First-principles data

rev-vdW-DF2 gives AlH₂(N(CH₃)₃)* → AlH(N(CH₃)₃)* + H* on Al-terminated NiAl(100) (remark: this method puts whole depositions too far uphill) a ΔE of reaction with adsorbates at infinite separation of -0.18 eV.

RPBE + harmonic transition-state theory on rescaled r2SCAN geometries and vibrations predicts that F interstitial migration in zirconium diboride in P6/mmm (slowest direction, parallel to [001]) (remark: not checked against measurements; most of the impurity would be trapped at vacancies, so a measured diffusivity would be lower) has a log10 of the diffusion coefficient in m²/s at 100 °C of -24.0, a log10 of the diffusion coefficient in m²/s at 400 °C of -15.7, a log10 of the diffusion coefficient in m²/s at 800 °C of -11.9, a diffusion activation energy Q (from the slope of the Arrhenius plot at 400 °C) of 1.38 eV and a log₁₀[D₀/(m² s⁻¹)] at 400 °C of -5.4.

HSE06 ΔSCF on r2SCAN+rVV10 geometries predicts that an N atom (in C4H13N2OTi; bonded to 2 C and Ti, and to Ga of the surface) of the adsorbed product of the step O-Ti(NMe2)3* + H2O → O-Ti(NMe2)2(OH)* + HNMe2 (earlier: Ti(NMe2)4 binds at O-H and loses NMe2 as HNMe2) on a-InGaZnO₄ (6.9 OH/nm²) (areal coverage of 0.86 per square nanometer) (remark: not checked against measurements; one small patch, and a learned potential made the glass; the surface is metastable, as it has a lower form; the product may have lower forms) has a N 1s binding energy shift relative to N bonded to 2 C and Ti in gas-phase TDMAT of 0.47 eV.

r2SCAN gives wurtzite GaN alloyed with Zn and Ti at 16.7% and 16.7% of the cation sites, respectively ((0001)-oriented film at +2% epitaxial strain, biaxial, one Ga₃₂Zn₈Ti₈N₄₈ special quasirandom structure, uniform switching through the hexagonal layered (h-BN-type) phase) (remark: not checked against measurements) a polarisation switching barrier of 316.4 meV per formula unit, an energy of the switched state referenced to the as-built state, dopants staying on the same sites of -0.4 meV per formula unit and a spontaneous polarization P_s (half the switched charge along c) of 122.0 μC/cm².

PBEsol on HSE06 geometries gives the Hᵢ–Ti(Al) pair in w-aluminum nitride (charge -2, spin 1, about Cs symmetry, nucleus: Al with 4 N at 1.84 to 1.93 Å, 3.04 Å from the atom with the most spin, mean of 2 alike) an aluminum-27 nuclear quadrupole coupling eQV_zz/h of -5.67 MHz and an atomic spin population (Voronoi partitioning) of 0.039 electrons.

HSE06 on r2SCAN+rVV10 geometries predicts that GaN (wurtzite), Lu content 33.3% of cation sites ((0001) thin film, +3% epitaxial strain, one Ga₃₂Lu₁₆N₄₈ SQS supercell, lowest unconstrained path found for ferroelectric switching of 48 f.u.) (remark: not checked against measurements) has a polarisation switching barrier of 57.0 meV per formula unit.

r2SCAN+rVV10 predicts that an orthorhombic (Pca2_1) HfO₂(001) ferroelectric capacitor with Pt(110) electrodes at zero bias (8 cation planes thick, fcc Pt strained to fit the film, abrupt single-domain model, polarization counted from cubic fluorite, polarized from bottom to top, with one O moved from the film's outermost layer into the electrode at the top interface, one per 79 Å², neutral cell, planes counted from the interface that the polarization points away from) (remark: not checked against measurements; the electrode is strained by up to 6.2%; an electrode reconstructed; the defect may be spread over several sites) has a DOS(E_F) of cation plane 1 of 0.037 per eV per cation, a DOS(E_F) of cation plane 2 of 0.0032 per eV per cation, a DOS(E_F) of cation plane 3 of 0.00018 per eV per cation, a DOS(E_F) of cation plane 4 of 1.5e-05 per eV per cation, a DOS(E_F) of cation plane 5 of 2.7e-05 per eV per cation and a DOS(E_F) of cation plane 6 of 0.00032 per eV per cation.

HSE06 ΔSCF gives a Si atom (bonded to 3 Si at 2.35 to 2.39 Å and 1 As at 2.45 Å; bonded to the added As; 0.9 Å into the Si from the interface) at a Si dangling bond (backed by two O and one Si) with As in place of the Si (charge 0; 1.5 Å into the amorphous SiO2 from the interface) in a stack of SiO₂/Si(110) (remark: atoms' shifts narrowly missed their lab check; one small model of the interface; the frozen core made Si's shifts 12% too large in test molecules) a Si 2p core-level shift relative to the same atom in the defect-free structure of 0.13 eV.